{"compound": "FrLuO2", "space_group": "P63/mmc", "method": "r2SCAN", "mean electron effective mass [m_e]": 0.40}